Calculated properties

harmonic transition-state theory on RPBE//rev-vdW-DF2 run on reaction AlH3(N(CH3)3)* → AlH3* + N(CH3)3* on Mo(110) precovered with 3.6 N(CH3)2 per nm², simulation cell of 1.12 nm² in the surface plane (remark: the layer rearranges into a higher form than its reference, and a lower one may exist; it may split as it lands; no saddle, and the path may rise further; may be too fast, as any rise to the separated fragments isn't counted) finished: log10(k_f/s⁻¹) at 200 °C = 7.3, log10(k_f/s⁻¹) at 300 °C = 8.6, log10(k_f/s⁻¹) at 400 °C = 9.5
ωB97M-V//r²SCAN+rVV10 run on Cl-terminated (-111) surface of monoclinic HfO2 with 9.2 Cl atoms per nm², reaction Hf(CH3COO)3* + Cl* → Hf vacancy + HfCl(CH3COO)3(g) at a top Hf atom (originally bonded to 4 O and 3 Cl), lateral cell area of 1.31 nm² (remark: not checked against measurements; includes the strain of a crowded layer; may include a rearrangement of the surface) finished: energy change on desorption of the etch product = 3.80 eV
HSE06 ΔSCF on r²SCAN+rVV10 geometries run on InGaZnO4 (amorphous, 6.9 surface OH per nm²), C atom (bonded to H, 2 C and Pt) of intact adsorbed Pt(MeCp)Me3, adsorption density 0.86 nm⁻² (remark: not checked against measurements; one small patch, and a learned potential made the glass; the surface is metastable, as it has a lower form; partly dissociated, with a bond stretched by over 18%; a bond of the surface opens) finished: core-level C 1s binding-energy shift (relative to C bonded to H, 2 C and Pt in gaseous Pt(MeCp)Me3, 1.42, 1.43 and 2.33 Å from its heavy neighbours) = -1.39 eV
GGA-PBEsol run on hydroxylated α-cristobalite SiO2(101) (single silanols, 4.9 OH/nm²), band of the Si-O stretch of OH bonded to Si (mixed with the motion of the slab's own bonds; the higher in wavenumber of 2 such; 2 modes per cell) at the reacting site after the step O-SiMe3* + ZrCl4 → O-ZrCl3* + SiMe3Cl (earlier: SiMe3(NMe2) binds at O-H and loses NMe2 as HNMe2), lateral cell size 1.6 nm² (remark: not checked against measurements; the product may have lower forms) finished: out-of-plane IR intensity per cell = 5.5 km/mol
HSE run on corundum (aluminum oxide), Zr at the Al position next to an interstitial H atom, charge -2, spin 1, about C3 symmetry, nucleus: Zr with 1 H at 1.78 Å and 6 O at 2.15 to 2.26 Å, part of the defect and with the most spin (remark: hardly checked against measurements for such a metal; much of the isotropic part may be the PAW potential's error; the isotropic part is numerically unsure by about 3 MHz; the orbital term is left out, and may be large; the isotropic part lacks core polarization) finished: ⁹¹Zr principal hyperfine coupling constant of smallest magnitude = 109 MHz, A(⁹¹Zr) principal value (middle in magnitude) = 109 MHz, A(⁹¹Zr) principal value (largest in magnitude) = 133 MHz
HISS run on aluminum nitride, Ca at the Al position next to a missing N atom, net spin moment: 0 μB for charge 0, 1 μB for charge -1 (remark: such values missed their lab check) finished: free-to-bound emission linewidth at 0 K (hole capture in charge state -1) = 0.55 eV
r²SCAN run on excess Co atom in non-crystalline Y2Si2O7, charge 0 e, most stable site in each amorphous cell, cell-averaged (remark: not checked against measurements; a learned potential made the glass; the glass settled further in some cells) finished: E_sol (ref. bulk Co) = 2.68 eV, solution energy relative to a free Co atom = -1.95 eV
HSE06//r²SCAN+rVV10 run on rearranged form of bare monoclinic ZrO2(001), after replacing 2.8 O per nm² by S, lateral cell area of 1.07 nm² finished: highest occupied energy level in the top half of the slab with respect to vacuum = -7.58 eV, E_CBM − E_vac for the slab's top half = -3.84 eV
RPBE//r²SCAN+rVV10 run on bare germanium (001) wafer surface, 2×1 reconstructed, reaction B(CH3)3(g) → B(CH3)2* + CH3* (dissociative adsorption; the two halves go to the two atoms of one dimer) at whichever two nearby dimer atoms give the lowest path (bare Ge and bare Ge), 2.56 nm² slab cell (remark: not checked against measurements) finished: adsorption energy before reaction (negative if bound) = 0.25 eV, E(product) − E(separated reactants) = -0.29 eV
HISS run on silicon, substitutional Pt atom next to an interstitial O atom, net spin moment: 0 μB for charge 0, 1 μB for charge -1 (remark: such values missed their lab check) finished: E_em for electron capture at q = 0 (vertical, if radiative) = 0.21 eV, vertical photoionisation energy for electron release from charge state -1 = 0.48 eV, photon energy of vertical emission on hole capture at charge -1, if radiative = 0.94 eV, E_abs for hole photoemission to the valence band from q = 0 (vertical) = 1.21 eV
r²SCAN run on a-InZnO (In:Zn = 1:5), O atom (bonded to 1 In and 3 Zn; 3.36 Å from the defect) at interstitial H (charge +1; as a hydroxyl; nearest metals Zn at 2.4 Å, Zn at 2.5 Å, Zn at 2.5 Å, Zn at 2.6 Å and In at 2.7 Å) (remark: such values missed their lab check; a learned potential made the glass) finished: ¹⁷O quadrupolar coupling constant C_Q = 2.23 MHz, electric field gradient asymmetry parameter = 0.82
HISS run on wurtzite BeO (P63mc), vacancy of O, net spin 0 μB at charge +2 and 1 μB at charge +1 (remark: such barriers missed their lab check, and real ones can be far lower) finished: ΔE_b for e⁻ capture (Marcus), initial charge state +2 = 1.90 eV, hole capture barrier E_b (classical, CCD, initial charge state q = +1) = 0.88 eV, activation barrier for capture of a hole at charge +1, Marcus model = 0.83 eV
LAK on r²SCAN geometries run on InAlP2 (P-4m2) at a substitutional Cd doping level of 1.4×10²¹/cm³ (12.5% of Al positions), non-SOC calculation, ordered alloy host at its undoped r2SCAN lattice constants, periodic neutral impurity array (remark: not checked against measurements) finished: doping-induced valence band edge shift (aligned at the host cores) = 0.124 eV, unfolded spectral weight of the valence band maximum = 90 %, Cd character of the VBM = 3.4 %, change in CBM energy due to doping, with the host atom cores as reference = 0.103 eV, remaining spectral weight at the bottom of the conduction band = 96 %, Cd character at the bottom of the conduction band = 2.1 %
HISS run on substitutional carbon on the silicon site in the vicinity of the polar-face 4H-SiC/SiO2 interface, SiO2/4H-SiC interface #2 (C-face, (000-1)), 1.3 Å on the amorphous SiO2 side, bonded to 4 O (remark: one site in one model; the same calculation in HSE06 missed its lab check) finished: effective electron correlation energy, U_eff, of the defect in charge state +1 = -0.25 eV
HSE run on wurtzite ZnO (P63mc), Tc on Zn's site, in its lowest form at each charge (remark: the spin is unsure; not checked against measurements) finished: change in charged-state formation energy at E_F = VBM, q = +2, hydrostatic ΔV/V = -1.5% = 144 meV, change in charged-state formation energy at E_F = VBM, q = +2, hydrostatic ΔV/V = +1.5% = -146 meV, change in defect formation energy at -2% biaxial strain in the (001) plane for charge state +2, with the Fermi level at the VBM = 343 meV, change in defect formation energy at +2% biaxial strain in the (001) plane for charge state +2, with the Fermi level at the VBM = -356 meV, ΔE_form (-1% strain, uniaxial stress ∥ [100], q = +2, E_F at VBM, most stable orientation) = 78 meV, ΔE_form (+1% strain, uniaxial stress ∥ [100], q = +2, E_F at VBM, most stable orientation) = -21 meV
HSE06 on r²SCAN geometries run on In-Ga-Zn oxide (amorphous, 3:2:1 metal atomic ratio), In atom (with a share of the trapped electrons; neighbours O at 2.16, 2.22, 2.22 and 2.29 Å; nearest metal Zn at 3.01 Å; 1.89 Å from the defect) at an O vacancy (charge 0; the missing O was bonded to 3 In and 1 Zn; nearest metals In at 1.9 Å, Zn at 1.9 Å, In at 2.1 Å, In at 3.2 Å and Zn at 3.5 Å) (remark: such values missed their lab check, which had only other elements; a learned potential made the glass; it may ionize in a larger cell) finished: nuclear quadrupole interaction constant C_Q(¹¹⁵In) = 100 MHz, electric field gradient asymmetry parameter = 0.10
rev-vdW-DF2 run on reaction Ru(Me-amd)2(CO)2* → Ru(Me-amd)2(CO)* + CO* on Ru(0001) precovered with 12.6 Si per nm², 1.59 nm² cell, Me-amd: N,N'-dimethylacetamidinate (remark: this method missed its lab check on clean surfaces' barriers; the layer has a lower arrangement that the search missed; the surface itself rearranges; the layer rearranges into a lower form than its reference; the search may have missed a lower arrangement of the layer; the clean surface was searched harder than the layer; DFT didn't follow the whole path; it binds differently on the clean surface) finished: transition-state destabilization relative to the clean surface, both energies referenced to the gas (positive = less stable) = 4.04 eV
RPBE run on Ti diffusing along the Σ11 (332)[1-10] STGB of fcc Al (remark: the same calculation in r2SCAN missed its lab check) finished: excess energy of Ti on a substitutional site over the most favorable Ti configuration there = 0.00 eV, energy difference between the substitutional Ti–vacancy pair on Al sites and the most stable state of Ti there = 0.40 eV, interstitial or interstitialcy Ti defect energy, with the most stable Ti state there as zero = 0.41 eV
PBE0-D3(BJ)//ωB97X-D3(BJ) run on gas-phase ligand exchange NbH3Cp2 + AlCl3 → NbH3CpCl + AlCpCl2 (remark: not checked against measurements) finished: enthalpy of reaction at 298 K = 129.0 kJ mol⁻¹
RPBE at r²SCAN's lattice run on cubic yttria (Ia-3, no. 206), Si at the Y position next to an interstitial H atom, charge +2, C1 symmetry, local vibrational mode: the 3rd highest of 7, a bend or wag of H across its bond to O finished: mode frequency (harmonic) = 897 1/cm
HSE run on In_i near the a-HfO2/a-In3GaZn2O8 interface, 6.2 Å into the amorphous In3GaZn2O8 from interface 2, bonded to 6 O at charge +3 (remark: one site in one model; shallow levels aren't counted; includes a wider rearrangement of the stack; the defect moves or rebonds away from this site) finished: stable charge state across the a-In3GaZn2O8 band gap = 3 e
r²SCAN+rVV10 run on Re3 adsorbed on single-layer 1T-PtSe2, lowest-energy flat-lying configuration (remark: the flat form isn't level) finished: shortest intracluster Re–Re distance = 2.21 Å, nearest-neighbor distance to a surface Se atom = 2.36 Å, Σq_Bader over the cluster atoms = 1.01 e, net spin magnetization of the cluster by Hirshfeld partitioning = 3.1 Bohr magnetons, E_adh, frozen free-cluster reference (positive = bound) = 4.84 eV
HSE06 on r²SCAN geometries run on amorphous In-Ga-Zn oxide (In:Ga:Zn = 1:4:1), O atom (bonded to 1 In and 2 Ga; 3.23 Å from the defect) at an O vacancy (charge +2; the missing O was bonded to 2 Ga and 1 Zn; nearest metals Ga at 2.2 Å, Zn at 2.5 Å, Ga at 2.9 Å, Ga at 3.0 Å and Ga at 3.2 Å) (remark: such values missed their lab check; a learned potential made the glass; includes a lasting rearrangement of the glass; the sign means little, as η is near 1) finished: ¹⁷O quadrupolar coupling constant C_Q = 3.53 MHz
HSE run on 4H-silicon carbide, As at the Si position next to a missing Si atom, one Si(h) and one Si(k) site, total magnetic moment 1 μB in charge state -2 and 0 μB in charge state -3, metastable configuration for charge -2 (remark: the carrier changes its orbital on the way; such barriers missed their lab check, and real ones can be far lower) finished: classical barrier to electron trapping by the defect in charge state -2, from configuration-coordinate curves = 0.00 eV, ΔE_b for e⁻ capture (Marcus), initial charge state -2 = 0.00 eV